DFT (r2SCAN) run on In3Al2N3As2 (space group R3m), at 1.5 GPa finished: lowest optical phonon frequency at Γ (imaginary shown as negative) = 29.07 cm-1
PET-OMAD-S (machine-learned potential) run on CaRh3InGe (space group P-6m2) finished: c44 = 66.05 GPa, polycrystalline Poisson's ratio ν (Hill average) = 0.332, longitudinal sound velocity vl (polycrystalline) = 4.828 km s⁻¹, polycrystalline shear wave velocity = 2.422 km s⁻¹, Debye temperature derived from elastic moduli = 307.7 K
DFT (PBEsol) run on Ba4AuGa (space group P4/mmm) finished: c44 = 7.83 GPa, Drude plasma energy ħω_p averaged over directions = 2.994 eV, Drude ħω_p (ab-plane component) = 3.398 eV, ωp ∥ c = 1.949 eV, ⟨ρλ⟩ (orientational average) = 19.44 10⁻¹⁶ Ω m², (ρλ)_ab = 15.59 10⁻¹⁶ Ω m²
DFT (r2SCAN) run on HgSbP (space group Cm), +1.6% uniaxial strain along [010] finished: calculated band gap Eg = 0.00 eV
r2SCAN+D3(BJ) run on S2 Ti1 (space group No. 186), +0.8% biaxial strain parallel to (0001) finished: lowest optical phonon frequency at Γ (imaginary shown as negative) = 29.17 cm-1
TM run on Cu2 Se3 Sn1 Te1 Zn1 (space group No. 8), +2.4% biaxial strain parallel to (001) finished: average DOS within approximately ±0.2 eV of the Fermi level = 0.063 states/eV per atom
LAK run on TiRu2Ge (space group Fm-3m) finished: calculated band gap Eg = 0.17 eV
rVV10 run on Mo2 S5 Te3 Ti2 (space group No. 156), +2.25% [1-100] uniaxial strain finished: average DOS within approximately ±0.4 eV of the Fermi level = 0.505 states/eV per atom, E_strain = 2.572 meV/atom, uniaxial tensile stress (negative in compression) = 1.726 GPa
DFT (PBEsol) run on Cd3 S2 Se1 (space group No. 160) finished: cell volume per atom = 25.8 Å^3/atom
r2SCAN+D4 run on Cl1 H1 K2 O1 (space group No. 11) finished: lowest optical phonon frequency at Γ (imaginary shown as negative) = 57.37 cm-1, relative permittivity εr (electronic contribution, averaged over directions) = 2.289, n∞ (orientational average) = 1.513
DFT (PBEsol) run on La1 Si1 Ta1 (space group No. 129), with the lattice vectors of LaZrSi finished: average DOS within approximately ±0.2 eV of the Fermi level = 0.877 states/eV per atom, Drude plasma energy ħω_p averaged over directions = 2.666 eV, Drude ħω_p (ab-plane component) = 2.910 eV, ωp ∥ c = 2.096 eV, ⟨ρλ⟩ (orientational average) = 23.27 10⁻¹⁶ Ω m², (ρλ)_ab = 20.02 10⁻¹⁶ Ω m²
HLE16 run on As1 Ba1 Be1 H1 (space group No. 156) finished: mh* (harmonic average over directions) = 1.091 m₀